Calculated properties

With HSE06 ΔSCF on r2SCAN geometries, we obtain for a vacancy of In next to interstitial H in InGaZnO4 [P2/m] (Ga and Zn ordered in rows, charge -2, on the In site with 6 O at 2.15 to 2.21 Å, atom: O with 1 H at 0.98 Å, 1 Zn at 2.03 Å and 2 In at 2.23 Å, 1.0 Å from the defect) (remark: such values missed their lab check) a core-level O 1s binding-energy shift (relative to the same site in the perfect crystal) of 1.24 eV and a core-level O 1s binding-energy shift (relative to the mean over O's sites in the perfect crystal) of 1.00 eV. Calculations on the reaction GeH4 → GeH3* + H* (with the H going to the surface's O, opening one of the surface's Si-O bonds) on amorphous SiO2 with 4.1 OH per 100 Å² of surface (lateral cell area 1.45 nm², under 10 Pa of gas) with transition-state theory on rev-vdW-DF2//r2SCAN+rVV10 (remark: this method missed its lab check on sticking probabilities; one patch of a glass that a learned potential made; the reference surface relaxed to a lower form; the slab has a lower form; with estimated vibrations) yield a log10 of the rate constant of the reaction from the adsorbed state in s⁻¹ (250 °C) of -10.5. With HSE06, we obtain for a Sn-on-Si substitution (Sn_{Si}) in beta-trisilicon tetranitride [P63/m, No. 176] (chemical potentials referenced to the elemental phases) (remark: not checked against measurements) a formation energy with Fermi level in mid gap of 4.43 eV, a most stable charge with Fermi level in mid gap of 0.00 e, a formation energy with Fermi level at valence band top (charge 0) of 4.43 eV and a formation energy with Fermi level at valence band top (charge -2) of 12.98 eV. With scalar-relativistic Hartree-Fock, we obtain for a neutral Na atom interacting with a neutral K atom in vacuum (lowest-lying state found, measured from the free-atom dissociation limit) (remark: not checked against measurements) an interaction energy (0.9 Å apart) of 87.60 eV, an interaction energy (1 Å apart) of 63.07 eV, an interaction energy (1.1 Å apart) of 45.63 eV, an interaction energy (1.2 Å apart) of 32.52 eV, an interaction energy (1.3 Å apart) of 22.88 eV and an interaction energy (1.4 Å apart) of 16.06 eV. Calculations on the reaction MoCl4* + Al* → MoCl3* + AlCl* on Mo(321) with harmonic transition-state theory on RPBE//rev-vdW-DF2 (remark: the barrier may be too low, as DFT didn't follow the whole path; a reactant or product has no intact minimum) yield a log10 of the forward rate constant in s⁻¹ (200 °C, per site at unit coverages) of 6.8, a log10 of the forward rate constant in s⁻¹ (300 °C, per site at unit coverages) of 7.9 and a log10 of the forward rate constant in s⁻¹ (400 °C, per site at unit coverages) of 8.6. With B2GP-PLYP-D3(BJ)//ωB97X-D3(BJ), we obtain for the gas-phase dissociative ionization e⁻ + IrCp(CO)(PH3) → IrCp(CO) + PH3⁺ + 2 e⁻ (remark: not checked against measurements; a ground state's spin is unsure) a thermochemical threshold energy at 0 K of 12.52 eV. With DD-r2SCAN, we obtain for interstitial H next to interstitial N in monoclinic HfO2 [P21/c] (net spin 1 μB at charge +3 and 0 μB at charge +2, in a metastable form at charge +2) (remark: the pair isn't bound at some charges; the host also self-traps holes; such barriers missed their lab check, and real ones can be far lower) a classical capture barrier from the configuration-coordinate curves (hole capture at charge +2) of 0.03 eV and a Marcus capture barrier (hole capture at charge +2) of 0.01 eV. With PBEsol on rescaled r2SCAN geometries, we obtain for a free-standing 3.08 nm thick (111) film of Ag [Fm-3m] (13 atomic layers, 300 K, current along [1-21]) (remark: not checked against measurements) a ballistic conductance per width (Fermi level shifted by -0.2 eV) of 32.6 G₀/nm, a ballistic conductance per width (Fermi level shifted by -0.1 eV) of 33.2 G₀/nm, a ballistic conductance per width (Fermi level shifted by +0.1 eV) of 33.8 G₀/nm and a ballistic conductance per width (Fermi level shifted by +0.2 eV) of 34.0 G₀/nm. Calculations on Y3WB7 [Cmcm] (r2SCAN structure, axes a < c < b) with r2SCAN + Boltzmann transport with a constant mean free path (remark: this method missed its lab check; the bands' parts of the mean Hall coefficient nearly cancel, so unequal scattering could change even its sign) yield an ordinary weak-field Hall coefficient at 295 K (negative if electron-like) (field along a) of -25.2 ×10⁻¹⁰ m³/C, an ordinary weak-field Hall coefficient at 295 K (negative if electron-like) (field along b) of -53.5 ×10⁻¹⁰ m³/C, an ordinary weak-field Hall coefficient at 295 K (negative if electron-like) (field along c) of -3.52 ×10⁻¹⁰ m³/C and an ordinary weak-field Hall coefficient at 295 K (negative if electron-like) (averaged over directions) of -27.4 ×10⁻¹⁰ m³/C. Calculations on an In atom (bonded to 6 O at 2.04 to 2.38 Å) in amorphous indium-gallium oxide (1:1 In:Ga) (undefected host, quenched structure no. 3) with r2SCAN with semicore states (remark: such values missed their lab check, which had only other elements; a learned potential made the glass) yield a quadrupole coupling C_Q of ¹¹⁵In of 268 MHz. With ωB97X-D3(BJ), we obtain for gaseous P(OEt)2 (name: diethoxophosphorus) a zero-point energy of 3.882 eV. With ωB97M-V//r2SCAN+rVV10, we obtain for the reaction [C2H3O2]* + Hf(NMe2)4 → NMe2* + [C2H3O2]Hf(NMe2)3* (Hf(NMe2)4 = tetrakis(dimethylamido)hafnium) at a full inhibitor layer of acetic acid (bound by AcOH + OH* → C2H3O2* + H2O; 5.4 per nm²), less one molecule per cell, on amorphous Al2O3 with 7.2 OH per 100 Å² of surface (surface cell area 1.11 nm²) (remark: not checked against measurements; in the adsorbed product the ligand only bridges to the surface; one patch of a glass that a learned potential made; the reference layer relaxed to a lower form; the slab has a lower form) a reaction energy (from the separated reactants to the adsorbed products) of -0.94 eV. Calculations on defect complex of N_O and H near the interface of amorphous Al2O3 on amorphous InGaZnO4 (in the amorphous InGaZnO4, 2.5 Å away from interface 1) with HSE06 (remark: one site in one model; the passivant doesn't stay bonded at the defect; its depth differs with its charge; this method missed its lab check) yield an isotropic N-14 hyperfine coupling of the atom with the most spin (charge state +3) of 38.4 MHz. With r²SCAN, we obtain for a single N-for-O substitution in an amorphous oxide with cation composition In:Ga:Zn = 2:1:1 (charge -1, as a nitride ion, with N bonded to Zn at 1.88 Å, Ga at 1.90 Å, Ga at 2.03 Å, In at 2.20 Å) (remark: a learned potential made the glass) a highest harmonic wavenumber of the defect's atoms, with the host held of 680 cm-1 and a Bader charge of that N of -1.56 e. With optB88-vdW//rev-vdW-DF2, we obtain for β-molybdenum(III) chloride (remark: not checked against measurements; open d shells are described poorly without a U) a harmonic enthalpy of formation at 298 K (from solid Mo and Cl2 gas at 1 bar) of -1.133 eV/atom. Calculations on an isolated pair of neutral In and Tl atoms (lowest electronic state found, head-on collision, by centre-of-mass energy) with scalar-relativistic r2SCAN (remark: not checked against measurements) yield a distance of closest approach (at 300 eV) of 1.027 Å, a distance of closest approach (at 1000 eV) of 0.768 Å and a distance of closest approach (at 3000 eV) of 0.565 Å. Calculations on a T-phase (P4mm) BaTiO3 (001) layer between two grounded Ag (001) contacts (17 cation planes thick, ending in TiO2, fcc Ag strained to fit the film, abrupt single-domain model, at the interface that the polarization points away from) with r2SCAN+rVV10 (remark: not checked against measurements) yield a distance from the film's outermost cations to the electrode's first plane of 2.50 Å, a buckling of the electrode's first plane of 0.00 Å, a Bader charge of the nearer half of the electrode of 1.17 e/nm², a mean Bader charge of the film's outermost O of -1.23 e and a greatest height of the film's O beyond its outermost cations of 0.15 Å. With ωB97M-V//PBE0-D3(BJ), we obtain for the gas-phase reaction Al(CH3CH(CH3)O)(CH3)2 → AlH(CH3)2 + CH3C(CH3)O (remark: this method missed its lab check) a reaction enthalpy at 298 K of 188.5 kJ/mol. With r²SCAN, we obtain for a vacancy–F defect pair (V_{Sn}–F_{O}) in rutile stannic oxide (energetically preferred configuration in each charge state) (remark: not checked against measurements) a transition level above valence band (-2/-3) of 1.27 eV, a pressure coefficient of the transition level's height above the valence band (-2/-3) of 10 meV/GPa and a pressure coefficient of the transition level's depth below the conduction band (-2/-3) of 44 meV/GPa. With transition-state theory on rev-vdW-DF2//r2SCAN+rVV10, we obtain for the reaction Mo(CO)6 → Mo(CO)5* + CO* on Cu(111) (clean surface) (lateral cell area 0.88 nm², under 10 Pa of gas) (remark: this method missed its lab check on sticking probabilities; no saddle was found; the product can fall back, so it assumes a further step that takes 1 s) a log10 of the net rate per site in s⁻¹, ignoring competing reactions (150 °C) of -0.1, a log10 of the net rate per site in s⁻¹, ignoring competing reactions (250 °C) of -2.7, a log10 of the net rate per site in s⁻¹, ignoring competing reactions (350 °C) of -4.3 and a log10 of the net rate per site in s⁻¹, ignoring competing reactions (450 °C) of -5.5. With rev-vdW-DF2, we obtain for adsorbed SiH3 on Rh(211) (remark: a bond is so stretched that an adsorbate may be little more than its pieces; some starts fell apart, so it may be short-lived) a shortest bond from adsorbate Si to surface Rh of 2.30 Å, a shortest bond from adsorbate H to surface Rh of 1.65 Å and a Si-H bond length within the adsorbate of 1.49 Å. With r2SCAN on r2SCAN+rVV10 geometries, we obtain for reacted AlMeCl2 (split into CH3AlCl (on Ru) and Cl (on Ru)) on bare Ru(0001) slab (coverage 0.99 × 10¹⁴ cm⁻²) (remark: other products may be lower) a work function with the adsorbate of 4.95 eV. With PBEsol, we obtain for anatase TiO2 with 1 Y for Ti and 1 Ta for Ti in 8 formula units (lowest arrangement found, stress-free) (remark: the same calculation in r2SCAN+rVV10 missed its lab check; these methods wrongly put other TiO2 phases below rutile) an energy relative to the rutile phase of -66.6 meV per formula unit. With r2SCAN on HSE06 geometries, we obtain for a vacancy–vacancy defect pair (V_{Si}–V_{Si}) in diamond cubic elemental silicon (charge -1, spin 1/2, about Cs symmetry, nucleus: Si with 3 Si at 2.34 to 2.35 Å, with the most spin) (remark: the ground state is unsure; may not be the lowest state of this charge; may be spin-contaminated; not the lowest state that a search found) a net spin on the atom (in its Voronoi cell) of 0.386 electrons.